Simulation summary

Task: estimate the r2SCAN+rVV10 result for amorphous Ge45Se39Te16 (remark: a learned potential made the glass).
Answer: average Born effective charge of Ge 2.18 e, average Born effective charge of Se -1.99 e and average Born effective charge of Te -1.42 e